Relaxed structures from a DFT study of these cases:
- the reaction Fe(hfac)2* + F* + Hhfac(g) → Fe(hfac)3* + HF(g) at a top Fe atom (originally bonded to 5 F) on FeF3(01-12) at its fivefold site
- the reaction Fe(hfac)3* → Fe vacancy + Fe(hfac)3(g) at a top Fe atom (originally bonded to 5 F) on FeF3(01-12) at its fivefold site
- the reaction Fe* + 3 F* → Fe vacancy + FeF3(g) at a top Fe atom (originally bonded to 5 F) on FeF3(01-12) at its fivefold site
- the reaction Fe* + 3 F* + 3 Hhfac(g) → Fe vacancy + Fe(hfac)3(g) + 3 HF(g) at a top Fe atom (originally bonded to 5 F) on FeF3(01-12) at its fivefold site
- the vacancy left by removing a top Fe atom (originally bonded to 5 F) and 3 F on FeF3(01-12) at its fivefold site
- the etch reaction FeF3(s) + 3 Hhfac(g) → Fe(hfac)3(g) + 3 HF(g) of bulk FeF3 (R-3c)
- a top Fe atom (originally bonded to 5 F) carrying 2 hfac (the surface has 2 F fewer) on FeF3(01-12) at its fivefold site
- a top Fe atom (originally bonded to 5 F) carrying 3 hfac (the surface has 3 F fewer) on FeF3(01-12) at its fivefold site

They can include metastable forms and reference structures, such as a clean host or a free molecule. Learned potentials proposed many of the starting structures, and made any amorphous part.

A slab (C15F105Fe30H3O6), relaxed in r2SCAN+rVV10 with the first 35 atoms held:
159
Lattice="11.2976 0 0 0.6226 11.7388 0 0 0 30" pbc="T T F"
F 10.87 0.518 6
F 6.476 2.865 6
F 2.081 5.213 6
F 8.985 7.561 6
F 4.59 9.909 6
F 7.945 0.934 7.412
F 1.896 1.211 7.366
F 3.55 3.282 7.412
F 8.799 3.559 7.366
F 10.453 5.63 7.413
F 4.404 5.906 7.366
F 6.058 7.978 7.412
F 11.307 8.254 7.366
F 1.664 10.325 7.412
F 6.913 10.602 7.366
Fe 0.173 0.32 7.643
Fe 7.076 2.668 7.643
Fe 2.681 5.016 7.643
Fe 9.584 7.363 7.643
Fe 5.19 9.711 7.643
Fe 3.586 1.542 8.136
Fe 10.489 3.89 8.136
Fe 6.094 6.238 8.136
Fe 1.7 8.586 8.136
Fe 8.603 10.933 8.136
F 5.468 1.692 8.249
F 1.074 4.04 8.248
F 7.977 6.388 8.249
F 3.582 8.736 8.249
F 10.486 11.083 8.249
F 10.709 2.02 8.266
F 6.314 4.368 8.265
F 1.92 6.716 8.266
F 8.823 9.063 8.266
F 4.428 11.411 8.266
F 0.731 0.177 9.625
F 7.642 2.515 9.598
F 3.235 4.897 9.615
F 5.821 9.55 9.576
F 10.103 7.268 9.663
F 9.942 4.3 9.843
F 3.102 1.854 9.879
F 5.602 6.707 9.854
F 1.244 9.031 9.863
F 8.057 11.349 9.855
F 9.707 0.383 11.116
F 0.167 2.459 11.093
F 5.297 2.693 11.107
F 7.092 4.846 11.061
F 0.895 5.097 11.059
F 2.743 7.2 11.072
F 9.591 9.553 11.117
F 4.586 0.082 11.241
F 7.809 7.453 11.182
F 3.489 9.805 11.188
Fe 5.37 9.933 11.316
Fe 0.307 0.573 11.417
Fe 7.191 2.944 11.363
Fe 2.78 5.291 11.421
Fe 9.718 7.642 11.506
Fe 10.645 4.123 11.677
Fe 6.256 6.462 11.705
Fe 1.887 8.795 11.722
Fe 8.766 11.177 11.684
Fe 3.739 1.771 11.764
F 2.789 3.411 11.88
F 4.638 5.49 11.945
F 2.124 0.769 12.038
F 7.254 1.117 12
F 9.001 3.133 11.979
F 9.746 5.779 12.008
F 11.591 7.804 11.985
F 5.378 8.174 12.042
F 7.116 10.21 12.041
F 1.002 10.471 12.007
F 6.649 3.429 13.213
F 11.146 0.921 13.32
F 2.338 5.757 13.257
F 9.358 8.127 13.325
F 11.264 3.926 13.406
F 4.303 1.509 13.541
F 6.777 6.332 13.51
F 2.559 8.725 13.472
F 9.264 11.096 13.497
F 4.92 10.387 13.7
F 3.914 3.943 14.078
F 6.46 9.037 14.432
F 8.918 4.161 14.614
F 2.034 2.02 14.741
F 10.755 6.25 14.663
C 5.766 10.15 14.736
F 8.247 1.566 14.782
F 11.591 8.939 14.763
F 6.629 11.176 14.775
Fe 7.347 3.208 14.907
F 4.646 6.351 14.942
Fe 2.994 5.374 15.042
Fe 0.541 0.938 15.06
F 2.07 11.011 15.111
Fe 9.983 7.925 15.229
Fe 3.9 2.421 15.323
Fe 10.756 4.442 15.313
Fe 2.115 8.989 15.4
Fe 9.131 11.463 15.41
F 10.863 2.48 15.543
Fe 6.482 6.541 15.473
F 8.291 6.995 15.492
F 5.832 2.334 15.591
F 1.348 4.581 15.557
F 2.261 7.06 15.615
F 8.989 9.609 15.576
F 10.953 11.656 15.772
F 6.722 4.714 15.909
O 3.958 9.209 15.854
C 4.98 9.928 16.028
F 3.65 4.052 16.391
F 3.662 1.104 16.5
F 7.668 0.153 16.92
F 6.052 7.438 16.931
F 10.449 7.801 16.943
F 10.148 4.687 16.954
F 1.555 9.117 17.192
C 5.502 10.408 17.209
H 6.385 11.03 17.194
F 0.887 1.119 17.384
F 10.148 1.574 18.069
F 8.266 9.133 18.441
C 4.909 10.092 18.437
C 11.295 1.042 18.457
F 1.596 4.452 18.457
H 9.708 11.191 18.537
O 3.93 9.336 18.593
C 10.602 10.656 18.821
C 11.821 11.31 18.864
O 2.35 6.958 18.975
Fe 2.09 8.92 19.101
F 3.622 4.311 19.223
C 10.511 9.314 19.223
O 1.645 10.841 19.216
F 0.525 1.781 19.415
F 9.122 7.39 19.408
C 9.105 8.711 19.398
C 2.363 4.664 19.524
F 6.605 11.389 19.52
O 11.464 8.57 19.551
C 5.486 10.692 19.733
C 2.34 6.144 19.937
F 4.577 11.507 20.279
F 1.94 3.87 20.516
F 8.617 9.136 20.582
F 5.75 9.714 20.604
O 2.539 8.797 21.028
C 2.381 6.444 21.298
C 2.512 7.757 21.738
H 2.371 5.641 22.017
C 2.647 8.043 23.242
F 3.722 8.798 23.474
F 1.564 8.708 23.666
F 2.755 6.922 23.965

A slab (C15F105Fe30H3O6), relaxed in r2SCAN+rVV10 with the first 35 atoms held:
159
Lattice="11.2976 0 0 0.6226 11.7388 0 0 0 30" pbc="T T F"
F 10.87 0.518 6
F 6.476 2.865 6
F 2.081 5.213 6
F 8.985 7.561 6
F 4.59 9.909 6
F 7.945 0.934 7.412
F 1.896 1.211 7.366
F 3.55 3.282 7.412
F 8.799 3.559 7.366
F 10.453 5.63 7.413
F 4.404 5.906 7.366
F 6.058 7.978 7.412
F 11.307 8.254 7.366
F 1.664 10.325 7.412
F 6.913 10.602 7.366
Fe 0.173 0.32 7.643
Fe 7.076 2.668 7.643
Fe 2.681 5.016 7.643
Fe 9.584 7.363 7.643
Fe 5.19 9.711 7.643
Fe 3.586 1.542 8.136
Fe 10.489 3.89 8.136
Fe 6.094 6.238 8.136
Fe 1.7 8.586 8.136
Fe 8.603 10.933 8.136
F 5.468 1.692 8.249
F 1.074 4.04 8.248
F 7.977 6.388 8.249
F 3.582 8.736 8.249
F 10.486 11.083 8.249
F 10.709 2.02 8.266
F 6.314 4.368 8.265
F 1.92 6.716 8.266
F 8.823 9.063 8.266
F 4.428 11.411 8.266
F 0.737 0.188 9.621
F 7.663 2.507 9.59
F 3.214 4.888 9.649
F 5.825 9.537 9.568
F 10.111 7.27 9.654
F 3.06 1.916 9.863
F 9.968 4.295 9.854
F 5.589 6.694 9.85
F 1.241 9.029 9.862
F 8.047 11.355 9.85
F 7.118 4.835 11.021
F 9.7 0.401 11.101
F 0.186 2.471 11.114
F 5.316 2.671 11.065
F 0.931 5.071 11.112
F 2.751 7.203 11.112
F 7.809 7.459 11.131
F 9.589 9.565 11.099
F 4.576 0.069 11.172
F 3.486 9.797 11.184
Fe 5.367 9.912 11.308
Fe 0.298 0.584 11.41
Fe 7.212 2.946 11.352
Fe 2.811 5.296 11.482
Fe 9.707 7.65 11.494
Fe 3.745 1.755 11.683
Fe 10.655 4.135 11.702
Fe 6.279 6.447 11.694
Fe 1.872 8.8 11.721
Fe 8.763 11.181 11.674
F 4.687 5.44 11.948
F 2.13 0.775 12.017
F 7.253 1.122 11.993
F 9.01 3.141 12.001
F 2.91 3.412 12.036
F 9.748 5.789 12
F 11.575 7.812 11.984
F 5.393 8.156 12.028
F 7.105 10.223 12.037
F 0.986 10.49 11.987
F 6.646 3.435 13.198
F 11.127 0.953 13.311
F 2.424 5.731 13.303
F 9.311 8.139 13.303
F 11.256 3.963 13.442
F 4.365 1.454 13.475
F 6.869 6.279 13.458
F 2.477 8.805 13.481
F 9.259 11.112 13.485
F 4.868 10.357 13.648
F 6.414 9.035 14.414
F 3.942 3.96 14.644
F 4.634 6.638 14.603
F 8.272 1.601 14.743
F 2.088 1.915 14.694
F 8.945 4.181 14.745
F 10.735 6.306 14.68
C 5.702 10.133 14.703
F 6.551 11.174 14.744
F 11.464 9.066 14.754
Fe 7.356 3.244 14.894
Fe 0.485 0.988 15.06
F 2.049 11.087 15.118
Fe 3.956 2.201 15.205
Fe 3.027 5.652 15.212
Fe 9.894 7.964 15.222
Fe 10.85 4.521 15.361
Fe 6.372 6.58 15.403
Fe 1.987 9.111 15.406
Fe 9.092 11.498 15.393
F 5.866 2.251 15.545
F 8.202 7.037 15.48
F 10.911 2.547 15.576
F 1.454 4.584 15.574
F 2.016 7.218 15.569
F 8.893 9.652 15.556
F 6.596 4.734 15.807
O 3.861 9.231 15.816
F 10.913 11.704 15.772
C 4.891 9.938 15.986
F 3.633 1.404 16.744
F 3.83 5.442 16.794
F 7.598 0.211 16.877
F 5.961 7.486 16.858
F 10.369 7.87 16.934
F 10.294 4.771 17.017
H 6.288 11.06 17.148
F 1.447 9.254 17.202
C 5.395 10.453 17.159
F 0.853 1.118 17.391
F 10.126 1.646 18.064
F 1.73 4.463 18.367
F 8.175 9.239 18.402
C 4.784 10.154 18.389
C 11.26 1.095 18.468
O 3.81 9.397 18.541
H 9.635 11.291 18.545
C 10.517 10.742 18.84
O 2.183 6.993 18.938
C 11.747 11.375 18.903
Fe 1.97 8.959 19.116
C 10.403 9.399 19.23
F 3.672 4.189 19.3
O 1.554 10.887 19.282
F 0.509 1.844 19.404
F 8.992 7.49 19.39
C 8.988 8.81 19.379
C 2.436 4.677 19.467
F 6.469 11.475 19.46
O 11.345 8.641 19.557
C 5.352 10.777 19.679
C 2.497 6.174 19.836
F 4.438 11.596 20.21
F 1.866 3.992 20.476
F 8.478 9.243 20.55
F 5.617 9.811 20.563
O 2.548 8.811 20.991
C 2.891 6.469 21.145
C 2.89 7.771 21.621
H 3.164 5.662 21.806
C 3.306 8.051 23.072
F 4.307 8.935 23.1
F 3.708 6.943 23.707
F 2.272 8.566 23.747

A slab (C15F105Fe30H3O6), relaxed in r2SCAN+rVV10 with the first 35 atoms held:
159
Lattice="11.2976 0 0 0.6226 11.7388 0 0 0 30" pbc="T T F"
F 10.87 0.518 6
F 6.476 2.865 6
F 2.081 5.213 6
F 8.985 7.561 6
F 4.59 9.909 6
F 7.945 0.934 7.412
F 1.896 1.211 7.366
F 3.55 3.282 7.412
F 8.799 3.559 7.366
F 10.453 5.63 7.413
F 4.404 5.906 7.366
F 6.058 7.978 7.412
F 11.307 8.254 7.366
F 1.664 10.325 7.412
F 6.913 10.602 7.366
Fe 0.173 0.32 7.643
Fe 7.076 2.668 7.643
Fe 2.681 5.016 7.643
Fe 9.584 7.363 7.643
Fe 5.19 9.711 7.643
Fe 3.586 1.542 8.136
Fe 10.489 3.89 8.136
Fe 6.094 6.238 8.136
Fe 1.7 8.586 8.136
Fe 8.603 10.933 8.136
F 5.468 1.692 8.249
F 1.074 4.04 8.248
F 7.977 6.388 8.249
F 3.582 8.736 8.249
F 10.486 11.083 8.249
F 10.709 2.02 8.266
F 6.314 4.368 8.265
F 1.92 6.716 8.266
F 8.823 9.063 8.266
F 4.428 11.411 8.266
F 0.752 0.17 9.605
F 7.638 2.514 9.603
F 3.23 4.902 9.619
F 5.821 9.552 9.578
F 10.109 7.264 9.658
F 9.949 4.3 9.846
F 3.103 1.857 9.88
F 5.604 6.702 9.855
F 1.245 9.04 9.863
F 8.054 11.339 9.858
F 9.702 0.373 11.069
F 0.174 2.467 11.057
F 5.3 2.691 11.117
F 7.09 4.836 11.075
F 0.896 5.101 11.082
F 2.74 7.21 11.068
F 9.595 9.546 11.113
F 7.812 7.446 11.166
F 3.492 9.81 11.183
F 4.579 0.081 11.255
Fe 5.374 9.933 11.32
Fe 0.297 0.581 11.377
Fe 7.195 2.935 11.373
Fe 2.781 5.303 11.426
Fe 9.721 7.634 11.498
Fe 10.65 4.116 11.688
Fe 6.263 6.461 11.706
Fe 1.887 8.807 11.722
Fe 8.774 11.168 11.689
Fe 3.732 1.775 11.763
F 2.792 3.422 11.882
F 4.637 5.501 11.945
F 2.103 0.784 12.038
F 7.265 1.107 12.005
F 9.007 3.125 11.98
F 9.748 5.772 12.004
F 11.592 7.811 11.98
F 5.385 8.172 12.041
F 7.122 10.204 12.048
F 1.002 10.491 12.005
F 11.057 0.992 13.249
F 6.667 3.41 13.236
F 2.336 5.794 13.263
F 9.339 8.11 13.312
F 11.249 3.882 13.428
F 4.324 1.525 13.534
F 6.789 6.328 13.51
F 2.582 8.743 13.463
F 9.303 11.096 13.498
F 4.934 10.355 13.715
F 3.925 3.996 14.063
F 6.434 8.98 14.476
F 2.035 2.089 14.573
F 10.742 6.214 14.621
F 8.936 4.083 14.679
F 11.588 8.931 14.679
F 8.238 1.54 14.82
C 5.775 10.118 14.757
F 6.671 11.115 14.766
Fe 0.567 0.98 14.92
Fe 7.329 3.181 14.942
F 4.652 6.398 14.938
F 2.093 11.078 14.921
Fe 3.001 5.434 15.045
Fe 10.006 7.9 15.198
Fe 3.874 2.462 15.283
Fe 10.774 4.431 15.344
Fe 2.092 9.058 15.376
Fe 9.217 11.445 15.426
Fe 6.496 6.557 15.471
F 8.313 6.976 15.503
F 5.795 2.317 15.612
F 1.361 4.647 15.573
F 2.275 7.137 15.64
F 9.042 9.591 15.575
F 11.013 2.476 15.666
F 11.039 11.7 15.758
F 6.707 4.719 15.902
O 3.891 9.359 15.922
C 4.961 10.013 16.051
F 3.651 4.07 16.365
F 3.474 1.193 16.474
F 7.732 0.086 16.934
F 6.058 7.523 16.881
F 10.53 7.757 16.891
F 10.158 4.726 16.97
F 1.383 9.464 17.07
C 5.484 10.566 17.199
H 6.489 10.967 17.191
F 10.033 1.69 18.044
F 4.461 5.664 18.432
O 3.484 10.52 18.443
C 4.714 10.689 18.365
F 2.369 5.086 18.568
F 8.18 8.233 18.638
O 2.737 7.787 18.815
Fe 1.855 9.562 18.993
C 9.787 1.102 19.227
C 3.402 5.591 19.25
C 9.924 10.361 19.19
H 8.876 10.613 19.164
O 0.831 11.24 19.162
C 10.87 11.374 19.185
F 9.599 6.749 19.342
C 10.308 9.024 19.336
F 8.483 1.221 19.486
C 9.178 7.99 19.501
O 11.479 8.587 19.453
F 6.648 11.547 19.486
C 3.042 6.997 19.747
C 5.409 11.085 19.681
F 10.464 1.766 20.165
F 3.701 4.749 20.244
F 4.086 0.266 20.334
F 5.492 9.985 20.454
F 8.673 8.111 20.748
O 2.413 9.544 20.9
C 3.093 7.278 21.11
C 2.806 8.557 21.578
H 3.4 6.512 21.802
C 2.977 8.877 23.071
F 3.857 9.87 23.224
F 1.806 9.269 23.585
F 3.407 7.821 23.77

A slab (C15F105Fe30H3O6), relaxed in r2SCAN+rVV10 with the first 35 atoms held:
159
Lattice="11.2976 0 0 0.6226 11.7388 0 0 0 30" pbc="T T F"
F 10.87 0.518 6
F 6.476 2.865 6
F 2.081 5.213 6
F 8.985 7.561 6
F 4.59 9.909 6
F 7.945 0.934 7.412
F 1.896 1.211 7.366
F 3.55 3.282 7.412
F 8.799 3.559 7.366
F 10.453 5.63 7.413
F 4.404 5.906 7.366
F 6.058 7.978 7.412
F 11.307 8.254 7.366
F 1.664 10.325 7.412
F 6.913 10.602 7.366
Fe 0.173 0.32 7.643
Fe 7.076 2.668 7.643
Fe 2.681 5.016 7.643
Fe 9.584 7.363 7.643
Fe 5.19 9.711 7.643
Fe 3.586 1.542 8.136
Fe 10.489 3.89 8.136
Fe 6.094 6.238 8.136
Fe 1.7 8.586 8.136
Fe 8.603 10.933 8.136
F 5.468 1.692 8.249
F 1.074 4.04 8.248
F 7.977 6.388 8.249
F 3.582 8.736 8.249
F 10.486 11.083 8.249
F 10.709 2.02 8.266
F 6.314 4.368 8.265
F 1.92 6.716 8.266
F 8.823 9.063 8.266
F 4.428 11.411 8.266
F 7.653 2.51 9.611
F 10.173 7.233 9.593
F 5.813 9.535 9.575
F 0.7 0.228 9.67
F 3.212 4.892 9.651
F 5.552 6.676 9.841
F 8.012 11.376 9.834
F 3.075 1.915 9.864
F 9.976 4.305 9.858
F 1.267 9.022 9.873
F 7.098 4.818 11.019
F 7.802 7.433 11.002
F 9.569 9.551 11.006
F 9.693 0.411 11.086
F 5.327 2.656 11.066
F 0.92 5.091 11.113
F 4.582 0.047 11.211
F 0.187 2.508 11.157
F 2.709 7.194 11.152
F 3.506 9.787 11.272
Fe 5.394 9.897 11.329
Fe 7.21 2.935 11.389
Fe 9.69 7.647 11.359
Fe 0.282 0.613 11.504
Fe 2.803 5.288 11.476
Fe 8.758 11.179 11.627
Fe 3.747 1.75 11.688
Fe 10.651 4.151 11.721
Fe 6.279 6.44 11.668
Fe 1.861 8.816 11.758
F 2.142 0.784 12.027
F 7.29 1.112 12.032
F 9.01 3.169 12.022
F 2.915 3.419 12.024
F 4.669 5.465 11.972
F 9.736 5.833 11.979
F 11.5 7.863 11.985
F 5.406 8.14 12.017
F 7.127 10.205 12.036
F 0.969 10.492 12.004
F 6.634 3.404 13.239
F 9.085 8.153 13.174
F 2.364 5.673 13.323
F 11.151 1.034 13.362
F 6.936 6.252 13.403
F 9.423 11.043 13.383
F 4.409 1.501 13.452
F 11.223 4.118 13.485
F 2.46 8.726 13.509
F 6.407 8.66 14.488
F 4.555 6.52 14.646
F 11.326 8.927 14.604
F 8.894 4.259 14.728
F 7.081 11.535 14.732
F 3.733 3.844 14.804
F 10.616 6.418 14.844
F 1.861 10.973 14.791
F 2.066 1.817 14.869
Fe 9.698 8.064 14.922
Fe 7.22 3.461 15.002
Fe 8.804 11.554 15.125
F 8.143 1.785 15.171
Fe 3.946 1.977 15.237
Fe 2.959 5.598 15.178
Fe 6.348 7.018 15.183
Fe 0.405 0.896 15.259
Fe 10.74 4.523 15.409
Fe 1.863 9.144 15.409
F 10.919 2.608 15.623
F 2.006 7.219 15.569
F 10.012 0.035 15.654
F 1.337 4.699 15.732
F 6.579 5.071 15.731
F 8.245 7.167 15.734
F 8.999 9.686 15.687
F 5.738 2.553 15.766
F 3.717 9.278 15.969
F 4.005 0.562 16.284
F 5.661 7.579 16.868
F 1 9.434 16.95
F 10.141 4.914 17.036
O 3.681 5.463 16.999
O 0.977 0.6 17.133
F 7.599 0.034 17.3
F 2.992 2.814 17.427
Fe 4.561 9.006 17.684
O 6.251 10.104 17.737
F 9.897 1.684 17.935
C 3.205 5.069 18.101
O 2.938 7.938 18.134
C 0.794 0.849 18.347
F 9.607 10.438 18.332
F 4.83 3.396 18.428
C 3.516 3.602 18.413
C 7.282 9.851 18.4
O 3.613 10.595 18.356
C 8.379 10.935 18.376
F 11.435 3.094 18.552
C 10.969 1.846 18.711
C 2.286 7.185 18.874
C 2.459 5.798 19.007
F 11.265 7.538 19.139
C 7.504 8.782 19.269
C 1.563 0.407 19.424
O 5.221 8.142 19.376
C 3.24 11.238 19.36
F 8.266 11.707 19.456
F 3.006 3.177 19.567
C 1.15 7.821 19.707
C 6.43 8.017 19.707
H 8.483 8.632 19.698
H 1.978 5.288 19.827
F 1.269 9.142 19.792
F 10.568 1.72 19.985
F 6.224 5.748 20.29
H 1.321 0.81 20.395
F 5.33 10.959 20.435
C 4.008 10.963 20.672
C 6.655 6.925 20.762
F 1.134 7.32 20.954
F 7.941 6.795 21.101
F 3.677 9.762 21.166
F 3.145 0.139 21.616
F 5.957 7.209 21.869
